{"compound": "W", "method": "GFN1-xTB (tight binding)", "modulus of rigidity (Hill average) [GPa]": 135.0, "VRH Young's modulus [GPa]": 349.7, "elastic tensor component C11 [GPa]": 420.8, "elastic tensor component C12 [GPa]": 215.3, "elastic tensor component C44 [GPa]": 162.2, "Voigt-Reuss-Hill Poisson ratio ν_VRH": 0.295, "lab value": "shear modulus 150 GPa (soft), Young's modulus 411 GPa (bcc), C11 501 GPa (bcc), C12 204.5 GPa (single crystal, 300 K, adiabatic), C44 161 GPa (cubic, single crystal, 298 K, adiabatic), Poisson's ratio 0.29 (bcc)"}